SevenNet-0 (machine-learned potential) run on TaVO5 (space group P4/n), (100) surface plane, 10.2 Å film (remark: doubtful: the cell's symmetry or starting geometry may have kept it from a lower structure) finished: surface energy = 0.69 J/m2
mBEEF run on TiNb2Ga2 (space group P4/mbm), (100) surface, 13.6 Å film (remark: doubtful: it includes the strain energy of another functional's geometry) finished: surface energy = 2.56 J/m2
HSEsol run on Y3Sc2InN6 (space group Cmmm), (010) surface, 14.2 Å film (remark: doubtful: it includes the strain energy of another functional's geometry) finished: surface energy = 1.20 J/m2
r²SCAN run on MgHg3S3Se (space group R3m), (11-20) surface plane, 4.2 Å film finished: surface energy = 0.25 J/m2
GGA-PBEsol run on tungsten diboride (space group R-3m), (11-20) surface plane, 7.5 Å film finished: surface energy = 3.32 J/m2
GGA-PBEsol run on BaAgSb (space group I41md), (100) surface plane, 7.1 Å film finished: surface energy = 0.83 J/m2
DFT-LDA run on In4GaAs4Sb (space group Cm), (010) surface plane, 8.6 Å film (remark: doubtful: it includes the strain energy of another functional's geometry) finished: surface energy = 0.61 J/m2
r²SCAN run on Ti2VC (space group P63/mmc), (11-20) surface, 5.9 Å film finished: surface energy = 2.30 J/m2
GGA-PBEsol run on Ta2WCu (space group P4/mmm), (110) surface, 11.5 Å film finished: surface energy = 2.68 J/m2
rSCAN run on Ca4MgTe5 (space group R-3m), (11-20) surface, 8.8 Å film (remark: doubtful: it includes the strain energy of another functional's geometry) finished: surface energy = 0.59 J/m2
MS0 run on K2MnH6 (space group Fm-3m), (110) surface plane, 11.4 Å film (remark: doubtful: it includes the strain energy of another functional's geometry) finished: surface energy = 0.22 J/m2
GGA-PBEsol run on CoNiGe (space group Pmc21), (100) surface plane, 9.4 Å film finished: surface energy = 2.09 J/m2